CuBe4AlO6 in P63/mmc by r²SCAN+U -> net magnetic moment μ 0.00 Bohr magnetons per atom
MoB4 in R-3m by LDA -> net magnetic moment μ 0.00 Bohr magnetons per atom
IrSb in P63/mmc by r²SCAN -> mass density 13.33 g/cc, energy above the convex hull of competing phases 97 meV/atom, cohesive energy 5.04 eV atom⁻¹, density of states at the Fermi energy 0.45 per eV per atom
HgSnSCl2 in Cmcm, (130) face by r²SCAN -> E_vac − E_VBM 6.36 eV
Ba2HfO4 in I4/mmm by r²SCAN (remark: without LO-TO splitting) -> ω_max(Γ) 544 cm^-1
VW6O12 in R-3 by r²SCAN -> volume per atom 11.8 Å³ per atom
CF in P63mc by HSE06 -> theoretical minimum direct band gap 4.68 eV
CdIn10SnTe12Se6 in P1 by HSE06 -> theoretical band gap Eg 1.16 eV
Ta2Pd3Te5 in Pnma, (100) surface, slab: large by RPBE -> adsorption energy of atomic hydrogen at the GGA-RPBE level 0.89 eV, adsorption energy of OOH calculated with the RPBE functional 4.56 eV, RPBE adsorption energy of H relative to that of OOH -3.67 eV
TaSbO5 in C2 by HSE06 -> theoretical minimum direct band gap 4.35 eV, mass density 7.73 g/cc, energy above the convex hull of competing phases -8 meV/atom
TiNi14Si in P4/mmm by r²SCAN -> mass density 8.68 g/cc, energy above the convex hull of competing phases 49 meV/atom, cohesive energy 4.83 eV atom⁻¹, density of states at the Fermi energy 1.23 per eV per atom
Li3B13N14 in Pm by HSE06 -> theoretical minimum direct band gap 2.71 eV
perovskite LaErO3 by r²SCAN -> heat of formation -3.83 eV atom⁻¹
CaCdZn2F8 in I-4, (112) face by r²SCAN -> E_surf 0.62 J/m²
Tl2SiF6 in P-3m1 by r²SCAN -> weighted surface energy of the Wulff shape 0.15 J/m², relative area of the most exposed facet family in the Wulff construction 44 %, flatness of the equilibrium crystal shape 1.6, elongation of the equilibrium morphology 1, Wulff crystal sphericity 0.86, formation energy of a 5 nm nanoparticle -2.849 eV atom⁻¹
Ti5VC3 in C2/m by r²SCAN -> E_surf for the lowest-energy termination of the most easily formed face in the C-rich limit 2.41 J/m², electron work function for the energetically most favorable surface orientation and termination in the carbon-rich limit 3.68 eV